With r2SCAN, we obtain for Y3GaC3 in Pmma a NN C–C separation of 1.32 Å, a Ga–C nearest-neighbor distance of 2.03 Å and an Y–C nearest-neighbor distance of 2.35 Å.

With r2SCAN+rVV10, we obtain for C₆H₆CuIN₂O in P2₁/c, monoclinic a bulk modulus B_0 of 18 GPa.

Calculations on KNa₂Ag₂Br₅ (potassium sodium silver bromide) in C2/m, monoclinic with r2SCAN+SOC yield a valence-band spin splitting of 0.00 meV, a spin-splitting parameter α of the valence band of 0.00 eV Å, an energy separation of the spin-split conduction bands of 0.00 meV and a conduction-band spin-splitting constant α of 0.00 eV Å.

Calculations on Ge₃La₂Pd₄Si in P-4m2, tetragonal with r2SCAN yield a Pd–Ge nearest-neighbor distance of 2.49 Å, a Pd–Si nearest-neighbor distance of 2.49 Å and a La–Ge nearest-neighbor distance of 3.29 Å.